Simulation summary

| crystal | space group | functional | volume [Å³ per atom] |
|---|---|---|---|
| Cd3BeS8C8N8 | P1 | DFT (r2SCAN) | 23.1 |
| Y3In | Pm-3m | DFT (r2SCAN) | 29.0 |
| LuNa3F6 | Pc | DFT (r2SCAN) | 13.6 |
| TaK2SbO6 | P23 | DFT (r2SCAN) | 15.1 |